Calculated properties

* O1-NiO$_2$, 2D sheet, N = 2 layers: DFT (LDA) electron effective mass m* 0.91 m0
* trigonal Ru$_2$PtAg (P3m1, trigonal), gold on the ruthenium site (site 5 of 6), with 16.7% gold: DFT-PBEsol mean density of states in a window of roughly ±0.4 eV centred on E$_F$ 0.699 states/eV per atom
* monoclinic TiTaSi$_4$ (C2/m, monoclinic), (100) surface, 20.4 Å thick: DFT (r2SCAN) electron work function 4.4 eV
* anatase-type SnO$_2$: DFT-PBE B$_0$ 139 GPa [experiment: SnO2 (rutile, P42/mnm): bulk modulus 212.3 GPa]